Computed values

compound  space group  theory  result
Tl6SnI10  P-31m  r2SCAN+rVV10  computed band gap 0.65 eV
Sc2Ti2MnRh5  R-3m  r²SCAN  magnetization M 0.51 μB/atom